Simulation summary

1. amorphous InGaZnO4, In atom (with a share of the trapped electrons; neighbours O at 2.10, 2.28 and 2.30 Å; nearest metal Zn at 2.63 Å; 2.08 Å from the defect) at an O vacancy holding one H (charge -1; as H on metal; the missing O was bonded to 2 In and 2 Zn; nearest metals Zn at 1.8 Å, Zn at 2.0 Å, In at 2.1 Å, In at 2.6 Å and Zn at 3.8 Å): LAK ΔSCF on r²SCAN geometries (remark: not checked against measurements; a learned potential made the glass; it may ionize in a larger cell; metals trap two of the electrons, and in HSE06 such forms are almost never as stable as charge +1; without the cell's charged background, about 0.2 eV higher per unit of positive charge) In 3d XPS binding energy shift vs. the mean over In atoms in the defect-free film -0.70 eV
2. amorphous In-Ga-Zn-O (In:Ga:Zn = 5:1:3), In atom (bonded to 5 O; to 6 O without the defect; 2.46 Å from the defect) at an O vacancy (charge +2; the missing O was bonded to 2 In and 2 Zn; nearest metals In at 2.3 Å, In at 2.5 Å, Zn at 2.5 Å, Zn at 2.7 Å and Zn at 2.8 Å): LAK on r²SCAN geometries (remark: such values missed their lab check, which had only other elements; a learned potential made the glass; includes a lasting rearrangement of the glass) quadrupole coupling constant C_Q of ¹¹⁵In -259 MHz
3. beta-gallia, complex of a carbon-on-oxygen substitution and a tin-on-gallium substitution, charge -1, on the O site with 4 Ga at 1.87 to 2.07 Å and the Ga site with 6 O at 1.94 to 2.07 Å, atom: Sn with 1 C at 2.06 Å and 5 O at 2.06 to 2.21 Å, part of the defect: PBEsol ΔSCF on r²SCAN geometries (remark: such values missed their lab check, which had only other elements) Sn 3d core-level shift with respect to Sn_Ga in the +1 charge state -1.64 eV
4. adsorbate-free Ir(111), band of the antisymmetric deformation of CH3 bonded to N (the lower in wavenumber of 2 such; one mode per cell) at the reacting site before the step NMe2* + H* → HNMe2 (earlier: HNMe2 dissociates at a bond to H), 1.0 nm² cell: r²SCAN+rVV10 (remark: such values missed their lab check in r2SCAN+rVV10) wave number (harmonic) 1383 cm-1, harmonic band position after H → D exchange 991 cm-1
5. a-GaZnO (Ga:Zn = 1:2), O atom (bonded to 1 Ga and 2 Zn; 3.78 Å from the defect) at an O vacancy with one H 3.8 Å away (charge -1; as H on metal; the missing O was bonded to 2 Ga and 1 Zn; the metals nearest to the vacant site are Zn at 1.7 Å, Ga at 1.8 Å, Zn at 2.1 Å, Zn at 2.4 Å and Zn at 2.8 Å): HSE06 on r²SCAN geometries (remark: such values missed their lab check; a learned potential made the glass; metals trap two of the electrons, and in HSE06 such forms are almost never as stable as charge +1) C_Q(¹⁷O) 5.50 MHz
6. platinum [Fm-3m, no. 225], [11-2]-oriented open step edge on the (111) face, unreconstructed, one layer high, from the vicinal (243) surface with terraces 8.3 Å wide: LDA on rescaled PBEsol geometries (remark: the same calculation in r2SCAN+rVV10 missed its lab check) energy to form one repeat length of step edge 851 meV, E_step per unit length 178.1 meV/Å
7. Ti:HfO2 in the antipolar Pbca phase, 6.25 cation% Ti, clamped to the polar phase's (001) plane at +2% biaxial strain, in its own lowest orientation, one quasi-random Hf30Ti2O64 cell: r²SCAN+rVV10 average AIM (Bader) charge of Ti 2.35 e, average AIM (Bader) charge of Hf 2.73 e, average AIM (Bader) charge of O -1.35 e
8. the reaction Hf(NH2)F4* → Hf(HF)(NH)F3* on Hf/N-terminated HfN(100): r²SCAN+rVV10//rev-vdW-DF2 (remark: the same calculation in rev-vdW-DF2 missed its lab check) energy barrier for the surface reaction from the adsorbed initial state 2.57 eV
9. β-Si3N4(0001) (NH2: 6.0 nm⁻², NH: 6.0 nm⁻²), band of the Si-N stretch of NH2 bonded to Hf and Si (4 modes per cell) at the reacting site after the step N-H* + HfCl4 → N-HfCl3* + HCl, 1.5 nm² cell: rev-vdW-DF2 (remark: the product may have lower forms) avg. bond length (stretching bonds) 1.770 Å
10. amorphous Ga-Zn oxide (Ga:Zn = 1:1), H atom (neighbours Ga at 1.67 Å (which has 3 O), Ga at 1.79 Å (3 O); nearest O at 2.68 and 2.70 Å) at an O vacancy holding one H (charge 0; as H on metal; the missing O was bonded to 2 Ga and 1 Zn; nearest metals Ga at 1.9 Å, Ga at 2.0 Å, Zn at 3.4 Å, Ga at 3.7 Å and Ga at 3.7 Å): r2SCAN meta-GGA (remark: a learned potential made the glass; this form is never the stable one in HSE06) l = 0 component of the spin population in the atom's PAW augmentation sphere 0.001 electrons
11. hydroxylated α-Al2O3 substrate, (0001) face, bridging OH site density 15.3 nm⁻², reaction O-H* + Cu(dmap)2 → O-Cu(dmap)* + Hdmap (first ligand exchange; dmap = 1-dimethylamino-2-propoxo), 1.37 nm² cell: r²SCAN+rVV10 q_Bader of the reacting Cu atom at the TS 1.15 e, q_Bader of the reacting N atom at the TS -1.03 e
12. zirconium boride [P6/mmm, no. 191], vacancy-assisted cadmium migration, on Zr's site, paired with a vacancy of Zr, rich limits set by the pure elements or spontaneous vacancies, ignoring other compounds: r2SCAN meta-GGA (remark: this method missed its lab check; may not be converged with the cell's size; diffusion in real samples may be far faster) activation energy of diffusion with equilibrium vacancies, Zr-rich 10.30 eV, activation energy of diffusion with equilibrium vacancies, B-rich 7.10 eV
13. the aqueous cleavage of the Zn-Te bond of Zn(OH)(H2O)2-TeH (a cluster model of ZnTe) by H3PO4, 3 further explicit waters, etchant at 1 mol/L, a path on which the metal first binds the new group: ωB97M-V/C-PCM//B3LYP-D4 (remark: this method missed its lab check; the metal has fewer neighbors than in many solids, so may react far more easily than its film; the metal may hold too few waters; ωB97M-V's barriers on metals are below measured ones) activation free energy at 25 °C (largest rise from the reactants or any earlier minimum) 51.2 kJ/mol, base-10 logarithm of the per-bond Eyring rate in s⁻¹ at 25 °C and an etchant concentration of 1 mol L⁻¹ 3.8
14. atomic I adsorbed on Si-terminated tetragonal WSi2(112) precovered with 4.8 CH3 per nm², 1.24 nm² cell: RPBE//rev-vdW-DF2 (remark: the same calculation in rev-vdW-DF2 missed its lab check on clean surfaces; the surface itself rearranges) surface binding energy of the adsorbate, Eb (negative if bound) -0.80 eV, change in adsorbate binding energy from the clean surface (positive = weakened, negative = strengthened) 1.55 eV
15. Fe [Im-3m], in shear on (123) along [11-1], other stresses relaxed: DFT (PBEsol) separation of the neighboring iron atoms pulled apart most when sheared to 0% strain 2.788 Å, separation of the neighboring iron atoms pulled apart most when sheared to 1.4% strain 2.802 Å, separation of the neighboring iron atoms pulled apart most when sheared to 3.5% strain 2.825 Å, separation of the neighboring iron atoms pulled apart most when sheared to 7% strain 2.866 Å, separation of the neighboring iron atoms pulled apart most when sheared to 10.5% strain 2.909 Å, separation of the neighboring iron atoms pulled apart most when sheared to 14% strain 2.960 Å
16. calcium difluoride [Fm-3m, no. 225], nitrogen diffusing interstitially, path: the lowest for long-range travel, charge +1: HSE06 hybrid DFT (remark: the supercell may bias an open shell's anisotropy; not checked against measurements) lowest principal value of the migration dipole tensor, P_saddle − ⟨P_ground⟩ with the ground state averaged over its orientations (positive when it dilates the lattice) -2.8 eV, middle eigenvalue of ΔP = P_saddle − ⟨P_ground state⟩, with ⟨ ⟩ the average over orientations (positive for lattice expansion) 1.1 eV, highest principal value of the activation elastic dipole tensor (saddle point minus orientation-averaged ground state, positive for expansion) 1.1 eV
17. Ta self-diffusion along the Σ9 (114)[1-10] symmetric tilt grain boundary in bcc Ta: RPBE (remark: the same calculation in r2SCAN missed its lab check; may depend on the cell's width) vacancy formation energy of Ta 1.36 eV, E_f(Ta_i) 0.96 eV
18. reaction W((CH3)3CN)2(N(CH3)2)2(g) + 4 N2H4(g) → W(s) + 12 HCN(g) + 17 H2(g): RPBE//rev-vdW-DF2 (remark: this method missed its lab check, putting depositions too far uphill) electronic energy change of the reaction, ΔE 17.75 eV, ΔG_rxn (200 °C, each gas at 1 bar) -2.53 eV, ΔG_rxn (300 °C, each gas at 1 bar) -5.83 eV, ΔG_rxn (400 °C, each gas at 1 bar) -9.16 eV
19. Zn_Al at the Al-terminated θ-CuAl2(001)/TiN(001) coincidence interface, one solute atom per 0.72 nm², matched at 1:4 surface cells, rotated by 0°, TiN strained by 0.3% and 0.3%: RPBE (remark: the same calculation in r2SCAN missed its lab check; an idealized interface, with no sites tried inside the TiN) change in Griffith work of interfacial separation per solute atom (Rice-Wang, negative if embrittling), solute on the TiN fracture surface 1.08 eV
20. RhAl (CsCl prototype), Σ3 (112)[1-10] symmetric tilt grain boundary, Mg on Al site, substituting for Al 1.3 Å from the boundary plane, one solute atom per 0.87 nm²: r2SCAN meta-GGA (remark: not checked against measurements) E_seg relative to a substitutional site in bulk RhAl (negative if bound) 0.13 eV
21. Co substituting for Al at the coincidence interface of NiAl(110) with O-terminated α-quartz SiO2(0001), one solute atom per 1.74 nm², matched at 15:8 surface cells, rotated by 30°, SiO2 strained by 2.9% and 0.8%: RPBE (remark: the same calculation in r2SCAN missed its lab check; an idealized interface, with no sites tried inside the SiO2; the partner has distorted; the conductor would break within itself first; the fracture surfaces are metastable; the bare oxygen-rich face may have a lower form) change in Griffith work of interfacial separation per solute atom (Rice-Wang, negative if embrittling), solute on the NiAl fracture surface -0.32 eV
22. amorphous In-Zn oxide (In:Zn = 1:1), In atom (bonded to 6 O; 3.33 Å from the defect) at an O vacancy holding two H (charge 0; as two H on metals; the missing O was bonded to 3 In and 1 Zn; nearest metals Zn at 1.9 Å, In at 2.1 Å, In at 2.2 Å, In at 2.8 Å and In at 3.0 Å): r2SCAN meta-GGA (remark: such values missed their lab check, which had only other elements; a learned potential made the glass) quadrupole coupling constant C_Q of ¹¹⁵In 237 MHz, quadrupolar asymmetry parameter ηQ 0.26
23. Co solute diffusion along the fcc-Cu Σ7 (321)/[-111] symmetric tilt GB: DFT (PBEsol) (remark: the same calculation in r2SCAN missed its lab check) segregation energy referenced to the solute's lowest-energy site in bulk Cu (negative values favor segregation) 0.00 eV
24. α-quartz SiO2(10-10) with 7.6 vicinal silanols per nm², surface O atom (bonded to Si, and to W of the adsorbate; 0.1 Å above the adsorbate-free surface's top heavy atom) beside the adsorbed product of the step O-H* + WF6 → O-WF5* + HF, coverage 0.76 per nm²: HSE06 ΔSCF on r²SCAN+rVV10 geometries (remark: its lab check passed, but had no case like this; the product may have lower forms) O 1s binding energy (referenced to the vacuum level of the adsorbate-free surface, calibrated to one measured line) 538.64 eV, O 1s binding energy shift relative to the substrate peak 0.55 eV
25. amorphous HfO2 surface at a coverage of 6.7 F atoms per nm², surface F atom (bonded to Hf, and to Hf of the adsorbate; 2.1 Å below the adsorbate-free surface's top heavy atom; one of 2 alike) beside intact adsorbed HfCl4, coverage 0.84 per nm²: PBEsol ΔSCF on r²SCAN+rVV10 geometries (remark: its lab check passed, but had no case like this; one small patch, and a learned potential made the glass; the surface is metastable, as it has a lower form; a bond of the surface opens) F 1s binding energy (referenced to the vacuum level of the adsorbate-free surface, calibrated to one measured line) 690.87 eV
26. Al2AsSb [P-4m2, no. 115], nitrogen interstitial, an ordered alloy: HSE06 hybrid DFT shortest N–Al bond length, q = +1 1.81 Å, shortest N–Al bond length, q = 0 1.81 Å, shortest N–Al bond length, q = -2 1.89 Å, shortest N–Al bond length, q = -3 1.92 Å
27. H_i defect in amorphous Ga-Zn oxide, cation ratio Ga:Zn = 2:1, 168-atom sample no. 1: HSE06 + transition-state theory with r²SCAN prefactors (remark: a learned potential made the glass; the activation energy is too high, to judge by measurements) log10(D [cm²/s]) (q = +1, T = 100 °C) -16.1, log10(D [cm²/s]) (q = +1, T = 200 °C) -12.9
28. adsorbate-free Co(0001), I atom (bonded to Si, and to 2 Co of the surface; one of 2 alike) of intact adsorbed SiH2I2, coverage 1.19 per nm²: PBEsol ΔSCF on r²SCAN+rVV10 geometries (remark: its lab check passed, but had no case like this; at best metastable, as a reacted form is lower) binding energy of the I 3d5/2 photoemission line (zero at the Fermi level, calibrated using one measured line) 620.60 eV
29. exchange reaction InCl3(g) + SiF4(g) → InCl2F(g) + SiClF3(g): r²SCAN-D4//ωB97X-D3(BJ) (remark: not checked against measurements) enthalpy change of the reaction at 298 K 107.5 kJ/mol
30. TiO2:Zn,Sb (rutile, 4 Zn_Ti + 8 Sb_Ti in 12 f.u.), lowest arrangement found, stress-free, space group P42/mnm, the ideal rutile cell's axes a ≤ b: DFT (PBEsol) (remark: the same calculation in r2SCAN+rVV10 missed its lab check; undoped rutile TiO2 comes out much too soft) soft phonon frequency for polarization along a 170 cm-1, polar soft-mode frequency ωSM along b 170 cm-1, wavenumber of the soft transverse optical phonon polarised along c 440 cm-1
31. reaction Ru(acac)2(CO)2* → Ru(CH3C(O)CC(CH3)O)(acac)(CO)2* + H* on Al-terminated RuAl(100) precovered with 4.3 C2H5 per nm², 1.61 nm² cell, acac: acetylacetonate: RPBE//rev-vdW-DF2 (remark: the reactant is unbound in this method, so this means little) energy barrier for the surface reaction from the adsorbed initial state 0.55 eV
32. wurtzite ZnO, clean (10-10) surface, ordered monolayer of the amine C4H11N (R-NH2 → RNH2*, R = butyl), 2.98 molecules per nm², 1 per cell: optB88-vdW on rev-vdW-DF2 geometries (remark: not checked against measurements) monolayer formation energy per molecule from the uncoated substrate and the vapor (negative values favorable) -2.02 eV